| Compound | System | Theory | Remark | Adsorbed-product state energy with respect to the isolated reactants [eV] |
|---|---|---|---|---|
| clean Co(0001) | reaction [C5H7O2]* + Hf(NMe2)4 → NMe2* + [C5H7O2]Hf(NMe2)3* (Hf(NMe2)4 = tetrakis(dimethylamido)hafnium) at a full inhibitor layer of acetylacetone (enol) (bound by Hacac → C5H7O2* + ½ H2; 2.7 per nm²), 1.47 nm² cell | optB88-vdW//r²SCAN+rVV10 | not checked against measurements; other bonds change too | 0.62 |